{"compound": "manganese cobalt gallium carbide (Mn2Co4Ga2C)", "system": "slab model of the (101) surface, ~8 Å thick, indexed on the ordered crystal's axes, outermost Co replaced by Ni", "method": "r2SCAN meta-GGA", "remark": "doubtful", "work function [eV]": 4.62}
{"compound": "Sc3Ir2Zn intermetallic", "space_group": "P4/mmm, no. 123", "system": "(110) facet, 6.7 Å thick film", "method": "r2SCAN meta-GGA", "work function [eV]": 3.88}